1. elementary step Mo(N(CH3)2)2* → Mo(N(CH3)2)* + N(CH3)2* on molybdenum (110): RPBE//rev-vdW-DF2 (remark: this method puts whole depositions too far uphill) reaction energy E_rxn, non-interacting separate adsorbates 0.60 eV
2. decomposition of surface-bound HCO to surface-bound CH and oxygen adatom on Ru(0001): r2SCAN+rVV10//rev-vdW-DF2 (remark: not checked against measurements) reaction energy E_rxn, non-interacting separate adsorbates -1.51 eV
3. methylated amorphous SiO2 (a model of SiOCH), with 2.8 Si-CH3 and 1.4 OH per nm², carrying the product of O-H* + Ru(C6H6)(chd) → O-Ru(C6H6)(chd·H)*, reaction Ru(C6H6)(chd·H)* + H2 → Ru(chd·H)(H2)* + C6H6 (with further changes of bonds), 1.45 nm² cell: optB88-vdW//r2SCAN+rVV10 (remark: not checked against measurements; one patch of a glass that a learned potential made; other bonds change too; the slab may have a lower form) energy change of reaction from isolated reactants to adsorbed products 0.55 eV, ΔE_rxn (separated reactants → separated products) 1.19 eV, reaction energy for desorption of the gaseous product 0.64 eV
4. decomposition of surface-bound CHNH2 to surface-bound CHNH and hydrogen adatom on W(110): optB88-vdW//rev-vdW-DF2 (remark: not checked against measurements) reaction energy E_rxn, non-interacting separate adsorbates -1.10 eV
5. elementary step BH3(ad) → BH2(ad) + H(ad) on acac-modified Rh(111) (ligand density 1.3 nm⁻²), 1.57 nm² cell, acac: acetylacetonate: r2SCAN+rVV10//rev-vdW-DF2 (remark: not checked against measurements; a bond is so stretched that an adsorbate may be little more than its pieces; the slab's lower magnetic state isn't used) reaction energy E_rxn, non-interacting separate adsorbates -0.14 eV